DFT results

Compound & Symmetry & System & Method & Result \\
\hline
Mg2SnGeO6 & R3 & neutral Mg vacancy (site 1 of 2), 40-atom cell, from the pure elements & PET-OMat-S (machine-learned potential) & energy of formation 8.37 eV \\
D019 Fe3Ge & P63/mmc & (0001) surface, 6.2 Å film & DFT (PBEsol) & DOS within ~0.2 eV of E$_F$ 0.855 states/eV per atom; spin polarization near the Fermi level -17.06 %; maximum spin magnetic moment on a single atom 2.275 Bohr magnetons \\
cubic cesium sodium indium chloride & Fm$\bar{3}$m & (110) slab, 14.8 Å thin film & r2SCAN meta-GGA & valence band maximum below the vacuum level 7.17 eV \\
trigonal HfSiC$_2$ & P3m1 & - & PET-OMAD-S (machine-learned potential) & bulk modulus B$_0$ 169 GPa \\